Calculated properties

1. Sr4SbTe2Cl (I4/mmm): PBEsol+D3(BJ) (remark: doubtful: it includes the strain energy of another functional's geometry) formation energy from the elements -1.79 eV/atom
2. Hf$_{5}$TiN$_{6}$ (hafnium titanium nitride) (No. 187), Zr$_{\mathrm{Ti}}$ center, site fraction 1/4: DFT (PBEsol) D(E) averaged from about 0.4 eV below to about 0.4 eV above E$_{F}$ 0.247 states/eV per atom
3. Y-Mn-Au compound YMnAu$_{4}$ (No. 123), (110) facet, slab thickness = 10.0 Å: DFT (PBEsol) surface energy per unit area 1.02 J/m²
4. LaAg2Al2 (I4/mmm): DFT (PBEsol) (remark: without LO-TO splitting) highest optical phonon frequency at Γ 344 cm-1
5. Nb$_{4}$Pd$_{4}$SiGe$_{3}$ (No. 6): PET-OMat-S (machine-learned potential) bulk modulus B$_{0}$ 179 GPa
6. RbGeFBr$_{2}$ (No. 11), In$_{\mathrm{Ge}}$ center, site fraction 1/6: r2SCAN+D3(BJ)-ATM total spin magnetic moment of the cell 1 μB, largest atomic spin magnetic moment 0.135 μB
7. Cu-In-Sn compound Cu$_{4}$In$_{5}$Sn$_{3}$ (No. 121): r2SCAN meta-GGA formation energy from the elements -0.03 eV/atom
8. Ti$_{3}$Se (titanium selenide) (No. 1), Te$_{\mathrm{Se}}$ center, site fraction 1/8: HSE06 hybrid DFT energy of substitution 1.28 eV
9. Sr2Zn4AlGe3 (P-4m2): HISS D(E) averaged from about 0.4 eV below to about 0.4 eV above E$_{F}$ 0.181 states/eV per atom
10. Ag2CdSiSSe3 (Cm), Sb substituting for Cd, 1 in 4: r2SCAN meta-GGA unit-cell edge length a 8.376 Å, length of lattice vector b 8.250 Å, cell parameter along the c axis 7.105 Å, mean distance between the dopant and its 4 nearest neighbours 2.787 Å, volume change per atom 1.161 %
11. La2PdAl6 (P-3m1): r2SCAN meta-GGA volume 20.7 Å^3/atom
12. BeCd2SeTe2 (Imm2), (100) surface, 8.4 Å film: r2SCAN meta-GGA surface energy per unit area 0.19 J/m²